hydroxylated (0001) surface of wurtzite ZnO with 5.6 bridging OH groups per nm², surface Zn atom (bonded to 3 O, and to O of the adsorbate; 1.4 Å below the adsorbate-free surface's top heavy atom) beside the adsorbed product of the step O-H* + MoO2Cl2 → O-MoO2Cl* + HCl, coverage 0.92 × 10¹⁴ cm⁻² by PBEsol ΔSCF on r²SCAN+rVV10 geometries (remark: its lab check passed, but had no case like this; the slab has an unscreened polarization field; the slab's own field lowers the top's lines by roughly 0.2 eV against the substrate's; its calibration, in a metal, may not carry over; the product may have lower forms) → Zn 2p3/2 core ionization energy (relative to the vacuum level of the surface with no adsorbate, calibrated using one experimental peak) 1024.31 eV